formula; space group; case; method; remark; result
Ge3Si3C4; Imm2; Ga substituting for Ge (site 1 of 3), 1 in 15; GFN1-xTB (tight binding); -; D(E) averaged from about 0.4 eV below to about 0.4 eV above EF 0.130 states/eV per atom
Hf1 N4 Nb2 V1; P3m1, no. 156; neutral Nb-on-vanadium antisite defect, 32-atom cell; DFT-LDA; -; D(E) averaged from about 0.4 eV below to about 0.4 eV above EF 0.301 states/eV per atom
F6 Mn1 Ni1(11-20) surface; R-3, no. 148; 9.9 Å film; hybrid DFT (HSE06); -; maximum local spin moment 2.860 μB
Si2 Ti1 Zr2; P4/mbm, no. 127; -; DFT (r2SCAN); -; "a-axis lattice constant 6.866 angstrom; c-axis lattice parameter 3.752 angstrom; density 5.380 g/cm³; ⟨dNN⟩ 2.598 angstrom; min. internuclear distance 2.436 angstrom"
Cu1 Si4 Zr2; Cmcm, no. 63; Zr-site Hf (10-fold site), 25% Hf; AM05; -; D(E) averaged from about 0.4 eV below to about 0.4 eV above EF 0.274 states/eV per atom
Al4 Mn3 O12 Y1; Im-3, no. 204; -; hybrid DFT (HSE06); not the ground state; magnetic moment 0.60 Bohr magnetons per atom
L12 TiAl3; Pm-3m; (111) surface, 6.8 Å film; MS-PBEl; -; D(E) averaged from about 0.2 eV below to about 0.2 eV above EF 0.506 states/eV per atom
ordered TaW1.5Mo1.5; Pmm2, no. 25; Mo-site Nb (next to 4 Mo, 2 Ta and 2 W), 1 in 12; r2SCAN+SOC; doubtful: it includes the strain energy of another functional's geometry; ΔE_sub -0.05 eV
S2 Sb1; C2/m, no. 12; -; HSE06+D3; -; average nearest-neighbor distance around Sb (CN = 5) 2.676 angstrom
Al4 Ni1 Pt1 Ru2; P4/mmm, no. 123; -; r2SCAN+rVV10; -; formation enthalpy -0.85 eV per atom
In1 S1 Sb1 Te2; Pm, no. 6; -; rVV10; -; formation enthalpy -0.27 eV per atom
Hf1 Pd4 Sc3; R-3m, no. 166; Hf-site Nb, 1 in 4; r2SCAN+SOC; -; ΔE_sub 1.55 eV